With HSE06, we obtain for Li3Tl2Br5 (C2/m, #12) a computed band gap of 4.00 eV.
With PET-OMat-S (machine-learned potential), we obtain for KRbZrClI3Br2 (P1, #1) an energy of formation of -1.62 eV/atom.
Calculations on lithium rubidium molybdate (I-4, #82) with PET-OMat-S+D3(BJ) (machine-learned potential) yield a shear modulus (Hill average) of 12.25 GPa, a Young's modulus (Hill average) of 31.13 GPa, an elastic constant C11 of 51.73 GPa, an elastic constant C12 of 16.43 GPa, an elastic constant C13 of 12.57 GPa and an elastic constant C33 of 27.77 GPa.
With PBEsol, we obtain for Sr2RuGa (R3m, #160) a bulk modulus of 26 GPa.